DFT results

DFT (r2SCAN) predicts that URuS3 in Pnma has a distance between the nearest ruthenium and sulfur atoms of 2.40 Å and a distance between the nearest uranium and sulfur atoms of 2.68 Å.

DFT (r2SCAN) gives Zr2Pt9Ag in P4/mmm, tetragonal a distance between the nearest zirconium and platinum atoms of 2.77 Å, a first-neighbor distance r(Pt–Pt) of 2.82 Å and a distance between the nearest platinum and silver atoms of 2.83 Å.

DFT (r2SCAN) gives Mg7Zr in Fm-3m, cubic a first-neighbor distance r(Mg–Mg) of 3.17 Å and a distance between the nearest magnesium and zirconium atoms of 3.17 Å.

r2SCAN+U+rVV10 gives Fe2SbBr8 in C2/m, monoclinic a distance between the nearest iron and bromine atoms of 2.33 Å and a distance between the nearest antimony and bromine atoms of 2.75 Å.

r2SCAN+rVV10 gives In2H2Te2SO11 in C2/c, monoclinic a distance between the nearest hydrogen and oxygen atoms of 0.98 Å, a distance between the nearest sulfur and oxygen atoms of 1.46 Å, a distance between the nearest tellurium and oxygen atoms of 1.85 Å and a distance between the nearest indium and oxygen atoms of 2.10 Å.

DFT (r2SCAN) gives RhCu3 in Cmmm a first-neighbor distance r(Cu–Cu) of 2.57 Å and a distance between the nearest rhodium and copper atoms of 2.57 Å.

DFT (r2SCAN) predicts that LaMg4Co in Pmma, orthorhombic has a distance between the nearest lanthanum and cobalt atoms of 2.24 Å, a distance between the nearest magnesium and cobalt atoms of 2.70 Å and a first-neighbor distance r(Mg–Mg) of 2.86 Å.

r2SCAN+rVV10 gives Ba2CdBi2 in Cmc2_1, orthorhombic a distance between the nearest cadmium and bismuth atoms of 2.99 Å and a distance between the nearest barium and bismuth atoms of 3.43 Å.